DFT results

At the DFT-LDA level, RhNi2Zn3 (P4/mmm) shows a formation energy per atom of -0.33 eV per atom.

According to HSE12, VTa2N3 (R32, rhombohedral) has an average volume per atom of 9.9 Å³/atom.

According to r²SCAN+D3(BJ), InAlSe3 (C2/m, monoclinic) (under an applied pressure of 6 GPa) has a calculated min. direct gap of 1.030 eV.

According to MACE-MPA-0 (machine-learned potential), RbK2TeH (P4/mmm, tetragonal) has a formation energy per atom of -0.71 eV per atom.

According to r2SCAN meta-GGA, Mn5Fe (P-62m, hexagonal) (remark: doubtful: a missing or small moment may come from starting with too little spin, or none) has a formation energy per atom of 0.51 eV per atom.

According to r2SCAN meta-GGA, Hf2CrIn (P4/mmm, tetragonal) (+2.4% uniaxial strain parallel to [100]) has a lattice constant c of 6.778 angstrom, a density of 11.39 g/cc, a mean nearest-neighbour (NN) spacing of 2.858 angstrom, a minimum first-shell distance around Cr of 2.792 angstrom, a distance from chromium to the furthest atom in its first coordination sphere of 2.792 angstrom and an average strain perpendicular to the loading direction of -0.827 %.

At the BLYP level, GaB4P4Sb (Imm2, orthorhombic) (remark: doubtful: the gap is so narrow that the bands may be crossed or inverted) shows a calculated min. direct gap of 0.072 eV.

At the LDA (VWN) level, MgLaRu2Ge2 (P4mm, tetragonal) shows a density of states N(E) averaged over approximately EF ± 0.2 eV of 0.435 states/eV per atom.